Computed values

Cu(111) (clean surface), Hf(NO3)4 adsorbed on a full inhibitor layer of aniline (bound by aniline → C6H6N* + ½ H2; 5.4 per nm²), less one molecule per cell,, lateral cell area 1.48 nm², under 10 Pa of gas by transition-state theory on r2SCAN+rVV10 (remark: not checked against measurements; with estimated vibrations) => log10 of the equilibrium fractional coverage by the intact molecule, ignoring reactions (250 °C) -9.9
a-MoO3 with 4.1 OH/nm² (Mo native oxide model), reaction Ru(EtCp)2 → C14H17Ru* + H* (by C-H scission; Ru(EtCp)2 = bis(ethylcyclopentadienyl)ruthenium) at a full inhibitor layer of aniline (bound by aniline + OH* → C6H6N* + H2O; 2.7 per nm²), less one molecule per cell,, lateral cell area 1.46 nm², under 10 Pa of gas by transition-state theory on rev-vdW-DF2//r2SCAN+rVV10 (remark: not checked against measurements; a structure isn't fully relaxed; from a constrained structure, not a true saddle; its electronic state is in doubt; one patch of a glass that a learned potential made; the product can fall back, so it assumes a further step that takes 1 s; with estimated vibrations) => log10 of the net rate per site in s⁻¹, ignoring competing reactions (150 °C) -13.2, log10 of the net rate per site in s⁻¹, ignoring competing reactions (250 °C) -13.3, log10 of the net rate per site in s⁻¹, ignoring competing reactions (350 °C) -13.4
W(110) (clean surface), reaction [C4H9S]* + TaCl5 → Cl* + [C4H9S]TaCl4 at a full inhibitor layer of butanethiol (bound by BuSH → C4H9S* + ½ H2; 6.1 per nm²), less one molecule per cell,, lateral cell area 1.48 nm², under 10 Pa of gas by transition-state theory on optB88-vdW//r2SCAN+rVV10 (remark: not checked against measurements; from a constrained structure, not a true saddle; other bonds change too; the adsorbed precursor is ionized, so this holds only at about one per cell; the reference layer relaxed to a lower form; the top may be a constrained point on the way into the layer; with estimated vibrations) => Arrhenius activation energy of the reaction from the adsorbed state (400 °C) 1.28 eV, log10 of the rate constant of the reaction from the adsorbed state in s⁻¹ (400 °C) 2.8
methylated amorphous SiO2 (a model of SiOCH), with 2.8 Si-CH3 and 1.4 OH per nm², carrying the product of Mo(CO)6 → Mo(CO)5* + CO, reaction Mo(CO)5* + H2 → Mo(CO)4(H2)* + CO, surface cell area 1.45 nm² by HSE06-D3(BJ)//r2SCAN+rVV10 (remark: not checked against measurements; one patch of a glass that a learned potential made; the ligand could probably leave far faster unaided; the slab may have a lower form) => activation barrier (from the adsorbed state) 1.36 eV, transition-state energy (relative to the separated reactants) 1.24 eV
a-HfO2 slab with 6.7 surface OH per nm², (cyclopentadienyl)tris(dimethylamido)zirconium adsorbed on a full inhibitor layer of butanethiol (bound by BuSH + OH* → C4H9S* + H2O; 3.3 per nm²), less one molecule per cell,, lateral cell area 1.19 nm², under 10 Pa of gas by transition-state theory on r2SCAN+rVV10 (remark: not checked against measurements; one patch of a glass that a learned potential made; with estimated vibrations) => log10 of the equilibrium fractional coverage by the intact molecule, ignoring reactions (250 °C) -6.2
Ru(0001) (clean surface), (1-ethyl-1,4-cyclohexadiene)(ethylbenzene)ruthenium adsorbed on a full inhibitor layer of (dimethylamino)trimethylsilane (bound by SiMe3(NMe2) → SiC5H14N* + ½ H2; 1.9 per nm²), surface cell area 1.57 nm² by transition-state theory on optB88-vdW//r2SCAN+rVV10 (remark: not checked against measurements; with estimated vibrations) => Arrhenius activation energy of molecular desorption (250 °C) 0.83 eV, log10 of the rate constant of molecular desorption in s⁻¹ (150 °C) 9.1, log10 of the rate constant of molecular desorption in s⁻¹ (250 °C) 11.0, log10 of the rate constant of molecular desorption in s⁻¹ (350 °C) 12.3
amorphous Si3N4 with 4.3 NH2 and 4.3 NH per nm², reaction Si(NCO)4 → SiC4N4O4* (in which the surface's Si-N bond parts), 1.16 nm² cell by r2SCAN+rVV10 (remark: this method missed its lab check on barriers; its edge-sharing tetrahedra may be unusually reactive; one patch of a glass that a learned potential made; the adsorbed and transition states count from slightly different forms of the surface; the reference surface relaxed to a lower form; the slab has a lower form; the surface rearranged as it relaxed) => activation barrier (from the adsorbed state) 0.85 eV
TiN(111) + 1 ML O (next-layer N sites) + 1/3 ML H (on O), bis(acetylacetonato)dioxomolybdenum adsorbed, surface cell area 1.62 nm² by transition-state theory on r2SCAN+rVV10 (remark: not checked against measurements; includes a rearrangement of the surface) => Arrhenius activation energy of molecular desorption (250 °C) 1.70 eV, log10 of the prefactor of molecular desorption in s⁻¹ (250 °C) 20.6, log10 of the rate constant of molecular desorption in s⁻¹ (150 °C) 0.3, log10 of the rate constant of molecular desorption in s⁻¹ (250 °C) 4.2, log10 of the rate constant of molecular desorption in s⁻¹ (350 °C) 6.8, log10 of the rate constant of molecular desorption in s⁻¹ (450 °C) 8.7
Si0.5Ge0.5(100)-(2×1), with one H on each dimer atom, (cyclopentadienyl)tris(dimethylamido)hafnium adsorbed, 1.22 nm² cell by ωB97M-V//r2SCAN+rVV10 (remark: not checked against measurements; one random arrangement of the alloy) => molecular adsorption energy (negative if bound) -0.81 eV
Si(100)-(2×1), with one NH2 and one H on each dimer, and every NH2 on the same side of the row, MoO2Cl2 adsorbed on a full inhibitor layer of butanethiol (bound by BuSH + NH2* → C4H9S* + NH3; 3.4 per nm²), less one molecule per cell,, 1.18 nm² cell by rev-vdW-DF2//r2SCAN+rVV10 (remark: not checked against measurements) => molecular adsorption energy (negative if bound) -1.05 eV
amorphous Al2O3 with 7.2 OH per nm², reaction [C6H5FN]* + MoCl5 → Cl* + [C6H5FN]MoCl4 at a full inhibitor layer of FC6H4NH2 (bound by FC6H4NH2 + OH* → C6H5NF* + H2O; 3.6 per nm²), less one molecule per cell,, 1.11 nm² cell, gas at 10 Pa by transition-state theory on optB88-vdW//r2SCAN+rVV10 (remark: not checked against measurements; from a constrained structure, not a true saddle; one patch of a glass that a learned potential made; the products lie above the transition state; the slab has a lower form; with estimated vibrations) => log10 of the rate constant of the reaction from the adsorbed state in s⁻¹ (400 °C) 5.5
Mo(110), with half a layer of O in threefold hollows (2×1), reaction Ru(EtCp)2 → C14H17Ru* + H* (by C-H scission, on the surface's metal atoms; Ru(EtCp)2 = bis(ethylcyclopentadienyl)ruthenium) at a full inhibitor layer of (dimethylamino)trimethylsilane (bound by SiMe3(NMe2) → SiC3H9* + C2H6N*; 1.1 per nm²), less one molecule per cell,, 1.82 nm² cell, gas at 10 Pa by transition-state theory on r2SCAN+rVV10 (remark: not checked against measurements; assumes that the H is carried off; with estimated vibrations) => log10 of the net rate per site in s⁻¹, ignoring competing reactions (150 °C) 3.5, log10 of the net rate per site in s⁻¹, ignoring competing reactions (250 °C) 2.8, log10 of the net rate per site in s⁻¹, ignoring competing reactions (350 °C) 2.2